Simulation summary

RhPt5Ni4 (P4/mmm) by MACE-MPA-0 (machine-learned potential) => elastic tensor component C44 115.1 GPa, Poisson's ratio (Hill) 0.330, longitudinal sound speed in the polycrystalline material 4.647 km/s, polycrystalline transverse sound velocity 2.341 km/s, θ_D from the mean sound velocity 326.4 K
SiGe7P16 (R-3) by PET-OMat-S (machine-learned potential) => elastic tensor component C44 48.72 GPa, Poisson's ratio (Hill) 0.192, longitudinal sound speed in the polycrystalline material 5.729 km/s, polycrystalline transverse sound velocity 3.535 km/s, θ_D from the mean sound velocity 443.2 K